Calculated properties

| compound | case | theory | remark | result |
|---|---|---|---|---|
| aqueous cleavage of the Si-H bond of Si(CH3)3-H (a cluster model of hydrogen-rich SiC or SiCO) by F⁻ | 3 additional explicit water molecules, 1 M etchant, associative mechanism | ωB97M-V/SMD//B3LYP-D4 | this method missed its lab check | activation free energy at 25 °C (largest rise from the reactants or any earlier minimum) 104.5 kJ mol⁻¹; log10(k_Eyring/s⁻¹) per bond at 25 °C with 1 mol/L etchant -5.5; log_10 of the per-bond second-order Eyring rate constant (M⁻¹ s⁻¹) at 25 °C in the dilute limit -5.5 |
| the aqueous cleavage of the Sn-O bond of Sn(OH)3-OIn(OH)2(H2O) (a cluster model of an oxide of In, Ga, Zn or Sn, such as IGZO or ITO) by HF | 3 further explicit waters, etchant at 1 mol/L, a path on which the metal first binds the new group | r²SCAN-D4/SMD//B3LYP-D4 | this method missed its lab check; the metal has fewer neighbors than in many solids, so may react far more easily than its film; the metal may hold too few waters; ωB97M-V's barriers on metals are below measured ones; forms with a further bridge, which can be much lower, were left out | activation free energy at 25 °C (largest rise from the reactants or any earlier minimum) 53.1 kJ mol⁻¹ |
| aqueous cleavage of the Si-O bond of Si(OH)3-OAs(OH)2 (a cluster model of arsenic-doped oxide) by two HF | 3 additional explicit water molecules, 1 M preassociated etchant, associative pathway | ωB97M-V/SMD//B3LYP-D4 | this method missed its lab check | activation free energy at 25 °C (largest rise from the reactants or any earlier minimum) 54.6 kJ mol⁻¹; base-10 logarithm of the per-bond Eyring rate in s⁻¹ at 25 °C and a pre-associated etchant concentration of 1 mol L⁻¹ 3.2 |
| aqueous cleavage of the Si-H bond of Si(OH)-H on an edge of a ten-atom cage cut from silicon and capped with H, as on a (100) face (a cluster model of silicon) by HF2⁻ with NH4⁺ | explicit solvation by 3 extra waters, 1 molar etchant in preassociated form, direct channel, not via an adduct | r²SCAN-D4/SMD//B3LYP-D4 | this method missed its lab check | activation free energy at 25 °C (largest rise from the reactants or any earlier minimum) 78.7 kJ mol⁻¹; base-10 logarithm of the per-bond Eyring rate in s⁻¹ at 25 °C and a pre-associated etchant concentration of 1 mol L⁻¹ -1.0 |
| the aqueous cleavage of the Si-H bond of Si(OSiH3)(SiH3)2-H (a cluster model of silicon's native oxide) by acid hydrolysis with H3O⁺ | 3 further explicit waters, etchant at 1 mol/L, direct path with no adduct | PBE0-D3(BJ)/SMD//B3LYP-D4 | this method missed its lab check; a structure keeps a stray imaginary mode; probably too high, as the hydronium must stay beside the bond | activation free energy at 25 °C (largest rise from the reactants or any earlier minimum) 120.7 kJ mol⁻¹; log10(k_Eyring/s⁻¹) per bond at 25 °C with 1 mol/L etchant -8.4 |
| aqueous oxidation of the Si-As bond of SiH2(OH)-AsH2 (a cluster model of arsenic-doped silicon) by H2O2 with F⁻ | +3 explicit H2O, [etchant] = 1 mol/L, preassociated, alternative to the lowest path, stepwise oxidation | ωB97M-V/SMD//B3LYP-D4 | this method missed its lab check | activation free energy at 25 °C (largest rise from the reactants or any earlier minimum) 73.1 kJ mol⁻¹ |
| Si-Ge bond breaking by H2O, with assistance from NH₃, in the water-solvated Si(GeH₃)₂(OH)-GeH₃ cluster model of SiGe | adduct-free direct pathway, 1 M etchant, 3 added explicit waters | LC-ωPBE-D3(BJ)/SMD//B3LYP-D4 | this method missed its lab check; ωB97M-V's barriers for Ge and SiGe are far above those from measured etch rates | activation free energy at 25 °C (largest rise from the reactants or any earlier minimum) 60.3 kJ mol⁻¹; log10(k_Eyring/s⁻¹) per bond at 25 °C with 1 mol/L etchant 2.2 |
| aqueous cleavage of the Ga-O bond of Ga(OH)2(H2O)-OSn(OH)3 (a cluster model of an oxide of In, Ga, Zn or Sn, such as IGZO or ITO) by H2O2 (keeping its O-O bond) | plus 3 explicit H2O, etchant conc. 1 M, route beginning with attachment of the incoming group to the metal | LC-ωPBE-D3(BJ)/SMD//B3LYP-D4 | this method missed its lab check; the metal has fewer neighbors than in many solids, so may react far more easily than its film; the metal may hold too few waters; ωB97M-V's barriers on metals are below measured ones; forms with a further bridge, which can be much lower, were left out | activation free energy at 25 °C (largest rise from the reactants or any earlier minimum) 45.1 kJ mol⁻¹; log10(k_Eyring/s⁻¹) per bond at 25 °C with 1 mol/L etchant 4.9 |
| acidic Mo–O hydrolysis (cluster: MoO₂(OH)-OMoO₂OH, model for: MoO₃, etchant: aq. H₃O⁺) | etchant 1 mol dm⁻³, 1 additional explicit solvent water, hydrolytic cleavage | PBE0-D3(BJ)/SMD//B3LYP-D4 | this method missed its lab check; rough, as its top isn't a saddle; the metal has fewer neighbors than in many solids, so may react far more easily than its film; the metal may hold too few waters; with so few waters the barrier may be far off; ωB97M-V's barriers on metals are below measured ones; forms with a further bridge, which can be much lower, were left out | activation free energy at 25 °C (largest rise from the reactants or any earlier minimum) 56.1 kJ mol⁻¹; log10(k_Eyring/s⁻¹) per bond at 25 °C with 1 mol/L etchant 3.0 |
| the aqueous oxidation of the Si-P bond of SiH2(OH)-PH2 (a cluster model of phosphorus-doped silicon) by peracetic acid | 3 further explicit waters, etchant at 1 mol/L, a second alternative to the lowest path found, multistep oxidation | PBE0-D3(BJ)/SMD//B3LYP-D4 | this method missed its lab check | activation free energy at 25 °C (largest rise from the reactants or any earlier minimum) 84.1 kJ mol⁻¹ |
| Si-Si bond oxidation by H₂O₂ in water (silicon cluster model SiH(SiH₃)₂-SiH₃) | 6 extra explicit H2O, [etchant] = 1 M, multistep oxidation pathway | ωB97M-V/C-PCM//B3LYP-D4 | this method missed its lab check | activation free energy at 25 °C (largest rise from the reactants or any earlier minimum) 129.4 kJ mol⁻¹; log10(k_Eyring/s⁻¹) per bond at 25 °C with 1 mol/L etchant -9.9 |
| hydrolysis of the Si–N bond in the silicon nitride cluster model Si(OH)₃-NHSiH₃ by water in aqueous solution | no further explicit waters, etchant at 1 mol/L, an alternative to the lowest path found, associative path | ωB97M-V/SMD//B3LYP-D4 | this method missed its lab check; ωB97M-V's Si-N barriers are far below those from measured etch rates | activation free energy at 25 °C (largest rise from the reactants or any earlier minimum) 127.6 kJ mol⁻¹ |
| neutral aqueous hydrolysis of Al(OH)₂(H₂O)–AsH₂ (a cluster mimicking AlAs) at the Al–As bond | 3 further explicit waters, in pure water, an alternative to the lowest path found, hydrolysis | ωB97M-V/C-PCM//B3LYP-D4 | this method missed its lab check; the metal has fewer neighbors than in many solids, so may react far more easily than its film; the metal may hold too few waters; ωB97M-V's barriers on metals are below measured ones | activation free energy at 25 °C (largest rise from the reactants or any earlier minimum) 63.2 kJ mol⁻¹ |
| the aqueous cleavage of the Ge-N bond of GeF3-NHGe(OH)3 (a cluster model of the oxidised surface of a nitride of Ge) by HCl | 3 further explicit waters, etchant at 1 mol/L, its parts already together, associative path | LC-ωPBE-D3(BJ)/SMD//B3LYP-D4 | this method missed its lab check; rough, as its top isn't a saddle | activation free energy at 25 °C (largest rise from the reactants or any earlier minimum) 51.5 kJ mol⁻¹; base-10 logarithm of the per-bond Eyring rate in s⁻¹ at 25 °C and a pre-associated etchant concentration of 1 mol L⁻¹ 3.8 |
| the aqueous cleavage of the Si-H bond of SiF3-H by OH⁻ with N(CH3)4⁺ | 3 further explicit waters, etchant at 1 mol/L, its parts already together, associative path | r²SCAN-D4/SMD//B3LYP-D4 | this method missed its lab check; another path, with a much lower barrier, may be taken instead | activation free energy at 25 °C (largest rise from the reactants or any earlier minimum) 81.1 kJ mol⁻¹; base-10 logarithm of the per-bond Eyring rate in s⁻¹ at 25 °C and a pre-associated etchant concentration of 1 mol L⁻¹ -1.4 |
| Si–O bond hydrolysis of Si(OH)₃-OH in water | pure water, 4 explicit water molecules added, via the associative pathway | ωB97M-V/SMD//B3LYP-D4 | this method missed its lab check | activation free energy at 25 °C (largest rise from the reactants or any earlier minimum) 87.9 kJ mol⁻¹; log10(k_Eyring/s⁻¹) per bond at 25 °C in pure water -2.6 |
| splitting of Si(GeH₃)₂(OH)-GeH₃ (model cluster for SiGe) at its Si–Ge bond by the HF₂⁻ anion together with the NH₄⁺ cation in aqueous medium | 3 additional explicit water molecules, 1 M preassociated etchant, associative pathway | r²SCAN-D4/SMD//B3LYP-D4 | this method missed its lab check; ωB97M-V's barriers for Ge and SiGe are far above those from measured etch rates | activation free energy at 25 °C (largest rise from the reactants or any earlier minimum) 63.3 kJ mol⁻¹; base-10 logarithm of the per-bond Eyring rate in s⁻¹ at 25 °C and a pre-associated etchant concentration of 1 mol L⁻¹ 1.7 |
| Sc(OH)₂(H₂O)-NHSc(OH)₂(H₂O) + H₂O₂(aq) Sc-N bond-cleavage step without O-O scission, on a cluster model of ScN | plus 3 explicit H2O, etchant conc. 1 M, route beginning with attachment of the incoming group to the metal | PBE0-D3(BJ)/SMD//B3LYP-D4 | this method missed its lab check; the metal has fewer neighbors than in many solids, so may react far more easily than its film; the metal may hold too few waters; ωB97M-V's barriers on metals are below measured ones; forms with a further bridge, which can be much lower, were left out | Gibbs free energy barrier at 25 °C (largest rise from the reactants or any preceding minimum, including off-path minima) 48.0 kJ mol⁻¹; log10(k_Eyring/s⁻¹) per bond at 25 °C with 1 mol/L etchant 4.4 |
| the aqueous cleavage of the Si-N bond of Si(NH2)2-NH in the ring Si(NH2)2NH(SiH2NH)3 (a cluster model of silicon nitride) by OH⁻ | 3 further explicit waters, etchant at 1 mol/L, associative path | r²SCAN-D4/SMD//B3LYP-D4 | this method missed its lab check; ωB97M-V's Si-N barriers are far below those from measured etch rates | activation free energy at 25 °C (largest rise from the reactants or any earlier minimum) 62.7 kJ mol⁻¹; log10(k_Eyring/s⁻¹) per bond at 25 °C with 1 mol/L etchant 1.8 |
| aqueous-phase scission of the Si-O linkage by HF with H₃O⁺ in the Si(CH₃)F₂-OSiH₃ cluster representing a low-κ organosilicate dielectric | 1 M pre-complexed etchant, +3 explicit H2O, associative route, alternative to the lowest route found | PBE0-D3(BJ)/SMD//B3LYP-D4 | this method missed its lab check | activation free energy at 25 °C (largest rise from the reactants or any earlier minimum) 72.1 kJ mol⁻¹ |
| oxidation of the Si-Si bond in the silicon cluster model SiF₃-SiH₃ by aqueous H₂O₂/HF | stepwise oxidation mechanism, with 3 additional explicit waters, etchant as a preformed complex at 1 M | LC-ωPBE-D3(BJ)/SMD//B3LYP-D4 | this method missed its lab check | activation free energy at 25 °C (largest rise from the reactants or any earlier minimum) 81.7 kJ mol⁻¹; base-10 logarithm of the per-bond Eyring rate in s⁻¹ at 25 °C and a pre-associated etchant concentration of 1 mol L⁻¹ -1.5 |
| the aqueous cleavage of the Si-O bond of Si(OH)2F-OSiH3 (a cluster model of SiO2) by HF | 1 further explicit water, etchant at 1 mol/L, associative path | r²SCAN-D4/SMD//B3LYP-D4 | this method missed its lab check | activation free energy at 25 °C (largest rise from the reactants or any earlier minimum) 47.6 kJ mol⁻¹; log10(k_Eyring/s⁻¹) per bond at 25 °C with 1 mol/L etchant 4.5 |
| the aqueous cleavage of the Si-N bond of Si(NHSiH3)(NH2)2-NHSiH3 (a cluster model of silicon nitride) by F⁻ with NH4⁺ | 3 further explicit waters, etchant at 1 mol/L, its parts already together, associative path | PBE0-D3(BJ)/SMD//B3LYP-D4 | this method missed its lab check; probably overstates the barrier, as another protonated group would leave first; ωB97M-V's Si-N barriers are far below those from measured etch rates | Gibbs free energy barrier at 25 °C (largest rise from the reactants or any preceding minimum, including off-path minima) 49.1 kJ mol⁻¹; base-10 logarithm of the per-bond Eyring rate in s⁻¹ at 25 °C and a pre-associated etchant concentration of 1 mol L⁻¹ 4.2 |
| Zr-O bond breaking by H2O, with assistance from NH₃, in the water-solvated Zr(OH)₃-OZr(OH)₃ cluster model of ZrO₂ | explicit solvation by 3 extra waters, 1 molar etchant, hydrolytic mechanism | ωB97M-V/C-PCM//B3LYP-D4 | this method missed its lab check; rough, as its top isn't a saddle; the metal has fewer neighbors than in many solids, so may react far more easily than its film; the metal may hold too few waters; ωB97M-V's barriers on metals are below measured ones; forms with a further bridge, which can be much lower, were left out | activation free energy at 25 °C (largest rise from the reactants or any earlier minimum) 55.9 kJ mol⁻¹; log10(k_Eyring/s⁻¹) per bond at 25 °C with 1 mol/L etchant 3.0 |
| the aqueous cleavage of the Si-O bond of Si(OH)3-OSiH3 (a cluster model of SiO2) by H3PO4 | 4 further explicit waters, etchant at 1 mol/L, an alternative to the lowest path found, associative path | LC-ωPBE-D3(BJ)/SMD//B3LYP-D4 | this method missed its lab check | activation free energy at 25 °C (largest rise from the reactants or any earlier minimum) 76.5 kJ mol⁻¹ |
| hydrolysis of the Si–N bond in the silicon nitride cluster model SiF₃-N(SiH₃)₂ by water in aqueous solution | no further explicit waters, etchant at 1 mol/L, an alternative to the lowest path found, associative path | PBE0-D3(BJ)/SMD//B3LYP-D4 | this method missed its lab check; ωB97M-V's Si-N barriers are far below those from measured etch rates | activation free energy at 25 °C (largest rise from the reactants or any earlier minimum) 107.6 kJ mol⁻¹ |
| Si-H bond oxidation of SiF₃-H by H₂O₂/NH₃ in water | stepwise oxidation mechanism, with 3 additional explicit waters, etchant as a preformed complex at 1 M | ωB97M-V/SMD//B3LYP-D4 | this method missed its lab check; probably too high, as this functional overestimates saddles with a long O-O bond | Gibbs free energy barrier at 25 °C (largest rise from the reactants or any preceding minimum, including off-path minima) 87.5 kJ mol⁻¹; base-10 logarithm of the per-bond Eyring rate in s⁻¹ at 25 °C and a pre-associated etchant concentration of 1 mol L⁻¹ -2.5 |
| aqueous H₂O₂–NH₃ oxidation of the Si–H bond of Si(GeH₃)₃–H as a molecular model of SiGe | stepwise oxidation mechanism, with 3 additional explicit waters, etchant as a preformed complex at 1 M | ωB97M-V/C-PCM//B3LYP-D4 | this method missed its lab check; probably too high, as this functional overestimates saddles with a long O-O bond | activation free energy at 25 °C (largest rise from the reactants or any earlier minimum) 125.6 kJ mol⁻¹; base-10 logarithm of the per-bond Eyring rate in s⁻¹ at 25 °C and a pre-associated etchant concentration of 1 mol L⁻¹ -9.2 |
| the aqueous oxidation of the Si-Si bond of SiHF2-SiH3 (a cluster model of silicon) by H2O2 with NH3 | 3 further explicit waters, etchant at 1 mol/L, its parts already together, an alternative to the lowest path found, multistep oxidation | LC-ωPBE-D3(BJ)/SMD//B3LYP-D4 | this method missed its lab check | activation free energy at 25 °C (largest rise from the reactants or any earlier minimum) 49.0 kJ mol⁻¹ |
| Si–N bond rupture upon H₃PO₄ attack on the silicon nitride model compound Si(OH)₃-NHSi(OH)₃ in aqueous media | 3 additional explicit water molecules, 1 M etchant, associative pathway, not the lowest path found | PBE0-D3(BJ)/SMD//B3LYP-D4 | this method missed its lab check; ωB97M-V's Si-N barriers are far below those from measured etch rates | activation free energy at 25 °C (largest rise from the reactants or any earlier minimum) 34.1 kJ mol⁻¹ |
| the aqueous cleavage of the Si-H bond of SiH(SiH3)(OH)-H (a cluster model of silicon) by HF2⁻ | 3 further explicit waters, etchant at 1 mol/L, associative path | DLPNO-CCSD(T)/CBS//B3LYP-D4 plus ωB97M-V/SMD solvation | this method missed its lab check | activation free energy at 25 °C (largest rise from the reactants or any earlier minimum) 61.3 kJ mol⁻¹; log10(k_Eyring/s⁻¹) per bond at 25 °C with 1 mol/L etchant 2.1 |
| the aqueous cleavage of the Mo-O bond of MoO2(OH)-OMoO2OH (a cluster model of MoO3) by HF2⁻ | 2 further explicit waters, etchant at 1 mol/L, a path on which the metal first binds the new group | PBE0-D3(BJ)/SMD//B3LYP-D4 | this method missed its lab check; the metal has fewer neighbors than in many solids, so may react far more easily than its film; the metal may hold too few waters; ωB97M-V's barriers on metals are below measured ones; forms with a further bridge, which can be much lower, were left out | activation free energy at 25 °C (largest rise from the reactants or any earlier minimum) 27.7 kJ mol⁻¹; log10(k_Eyring/s⁻¹) per bond at 25 °C with 1 mol/L etchant 7.9 |